{"formula": "the aqueous cleavage of the Zr-O bond of Zr(OH)F2-OZr(OH)3 (a cluster model of ZrO2) by H3PO4", "case": "3 further explicit waters, etchant at 1 mol/L, a second alternative to the lowest path found, a path on which the metal first binds the new group", "xc": "r2SCAN-D4/SMD//B3LYP-D4", "remark": "this method missed its lab check; the metal has fewer neighbors than in many solids, so may react far more easily than its film; the metal may hold too few waters; ωB97M-V's barriers on metals are below measured ones; forms with a further bridge, which can be much lower, were left out", "activation free energy at 25 °C (largest rise from the reactants or any earlier minimum) [kJ/mol]": 55.1}